Computed values

* CSi3 [Cm]: r2SCAN avg. NN distance at the C site (4 neighbors) 1.961 Å
* monoclinic K3Rh3Te5Se [#8]: HSE06 E_f -0.83 eV per atom
* orthorhombic LuIrCoIn [#44]: rev-vdW-DF2 theoretical VBM–CBM gap 0.00 eV
* rhombohedral Si2Se3 [#166]: HSE06 (remark: doubtful: it includes the strain energy of another functional's geometry) E_f -0.18 eV per atom
* WVTe4 [R3m]: r²SCAN+rVV10 E_f -0.24 eV per atom
* tetragonal CaLa2SnN [#123]: PBEsol electronic density of states near the Fermi level (within about 0.2 eV) 0.470 states/eV per atom, G_VRH 47.16 GPa, polycrystalline Young's modulus (Hill) 116.2 GPa, C11 152.5 GPa, C12 35.31 GPa, C13 39.67 GPa
* NaMgCuSe2 [P2/c]: r2SCAN (remark: without LO-TO splitting) highest-frequency Γ mode without LO–TO splitting 335 1/cm
* Pd5InSb [P4/mmm]: PET-OMat-S (machine-learned potential) (remark: without LO-TO splitting) highest-frequency Γ mode without LO–TO splitting 202 1/cm
* PdAg4Sn [C2/m]: MACE-MPA-0 (machine-learned potential) lowest zone-centre optic mode frequency (negative when imaginary) 61.67 1/cm
* Zr2AgIn [Cmmm]: PBEsol bulk modulus 111 GPa
* cubic Fr2TlGaCl6 [#225]: HSE06 lowest zone-centre optic mode frequency (negative when imaginary) 24.15 1/cm
* CdHg4Se4Te [I-4m2]: Stillinger-Weber (force field) G_VRH 19.13 GPa, polycrystalline Young's modulus (Hill) 50.80 GPa, C11 74.82 GPa, C12 31.32 GPa, C13 40.05 GPa, C33 70.13 GPa
* monoclinic Li2CdSiSe2STe [#8]: PBEsol low-frequency dielectric constant 9.1
* Ge2S3Se [Pm], -2% biaxial strain in the (100) plane: r²SCAN+rVV10 theoretical VBM–CBM gap 0.28 eV
* triclinic SrAs2Se4 [#1]: PBEsol bulk modulus 19 GPa
* orthorhombic Nb3Al5 [#65]: r2SCAN cell volume per atom 16.3 Å³/atom
* trigonal RbGeSbBr6 [#149], under uniaxial strain of +2% in the [0001] direction, other dimensions fixed: DD-PBE0 theoretical lowest direct band-gap energy E_dir 4.259 eV
* orthorhombic Pb2Sb2O4BrCl [#38]: BEEF-vdW cell volume per atom 20.7 Å³/atom
* tetragonal RbCuCl2 [#129]: PET-OMat-S (machine-learned potential) (remark: doubtful: the cell is unstable against strain in DFT) C11 29.07 GPa, C12 36.12 GPa, C13 8.92 GPa, C33 37.24 GPa, C44 6.67 GPa
* cubic In3Au4Sn [#229]: LDA (remark: doubtful: it includes the strain energy of another functional's geometry) E_f -0.05 eV per atom
* Pt3Zn5 [Cmmm]: HSE06 electronic density of states near the Fermi level (within about 0.2 eV) 0.200 states/eV per atom
* rhombohedral Mg2SCl2 [#166]: rev-vdW-DF2 cell volume per atom 20.5 Å³/atom
* AlB3N3Sb [R3m]: LAK (remark: doubtful: it includes the strain energy of another functional's geometry) E_f -0.15 eV per atom
* trigonal AlGeO3 [#162]: r2SCAN hole effective mass (harmonic mean over directions) 0.688 mₑ